Calculated properties

- bare Ru(0001), reaction CoCp2 → C10H9Co* + H* (by C-H scission; CoCp2 = bis(cyclopentadienyl)cobalt) at a full inhibitor layer of acetic acid (bound by AcOH → C2H3O2* + ½ H2; 7.6 per nm²), 1.57 nm² cell: r2SCAN+rVV10 (remark: not checked against measurements; from a constrained structure, not a true saddle; the inhibitors move aside, over an unknown barrier) apparent activation energy relative to the separated reactants 5.06 eV, energy barrier with respect to the adsorbed state 5.43 eV, ΔE‡ shift of the TS level by the inhibitor (inhibited − uninhibited, best site on each) 6.68 eV
- bare W(110) slab, reaction [C4H9S]* + Mo(C6H6)2 → [C4H9S]Mo(C6H6)* + C6H6 at a full inhibitor layer of butanethiol (bound by BuSH → C4H9S* + ½ H2; 6.1 per nm²), 1.48 nm² surface unit cell: r2SCAN+rVV10 (remark: not checked against measurements; a structure isn't fully relaxed; from a constrained structure, not a true saddle) apparent activation energy relative to the separated reactants 8.64 eV
- bare noncrystalline HfO2, reaction Ru(EtCp)2 → Ru(EtCp)* + EtCp* (Ru(EtCp)2 = bis(ethylcyclopentadienyl)ruthenium), 1.19 nm² surface unit cell: rev-vdW-DF2//r2SCAN+rVV10 (remark: r2SCAN+rVV10 missed its lab check on barriers; a lower path may exist; one patch of a glass that a learned potential made) apparent activation energy relative to the separated reactants 1.21 eV
- bare TiN(100), reaction [CH3O3S]* + Mo(CO)6 → [CH3O3S]Mo(CO)5* + CO at a full inhibitor layer of methanesulfonic acid (bound by MeSO3H → CH3SO3* + ½ H2; 5.6 per nm²), less one molecule per cell,, 1.78 nm² cell: r2SCAN+rVV10 (remark: not checked against measurements) apparent activation energy relative to the separated reactants 0.60 eV, energy barrier with respect to the adsorbed state 1.46 eV, adsorbed-product state energy with respect to the isolated reactants -0.30 eV, overall reaction energy, separated reactants to separated products 0.62 eV
- amorphous SiO2 with 4.1×10¹⁴ OH/cm², reaction O-[C3H9Si]* + Al(iBu)3 → O-Al(iBu)2* + [C3H9Si]iBu (Al(iBu)3 = triisobutylaluminium) at a full inhibitor layer of (dimethylamino)trimethylsilane (bound by SiMe3(NMe2) + H* → SiC3H9* + C2H7N; 2.8 per nm²), 1.45 nm² surface unit cell: ωB97M-V//r2SCAN+rVV10 (remark: not checked against measurements; from a constrained structure, not a true saddle; one patch of a glass that a learned potential made; the slab has a lower form) apparent activation energy relative to the separated reactants 1.32 eV, energy barrier with respect to the adsorbed state 2.14 eV
- bare Cu(111), reaction Ru(tmm)(CO)3 → Ru(tmm)(CO)2* + CO* (Ru(tmm)(CO)3 = tricarbonyl(trimethylenemethane)ruthenium) at a full inhibitor layer of 1,3-diisopropylimidazol-2-ylidene (bound by IiPr → IiPr*; 1.3 per nm²), less one molecule per cell,, 1.48 nm² cell: r2SCAN+rVV10 (remark: not checked against measurements) apparent activation energy relative to the separated reactants -0.72 eV, energy barrier with respect to the adsorbed state 0.40 eV, ΔE‡ shift of the TS level by the inhibitor (inhibited − uninhibited, best site on each) -0.10 eV, adsorbed-product state energy with respect to the isolated reactants -1.76 eV